First-principles data

BLYP gives RhRu2LaB2 (Cmmm, no. 65) a formation energy of -0.47 eV/atom.